## Bi2SrLi4 in R-3m, neutral Va_{Li} center (6-fold site), pure-element reservoirs, 49-atom supercell
GGA-PBEsol results
energy of formation: 1.23 eV

## Al3N2P in Cm, neutral Va_{Al} center (site 2 of 6), pure-element reservoirs, 36-atom supercell
SevenNet-l3i5 (machine-learned potential) results
energy of formation: 2.58 eV